First-principles data

[PBE0-D3(BJ)//ωB97X-D3(BJ)] gaseous AsH2Br, name: bromoarsine: vertical ionization energy = 9.83 eV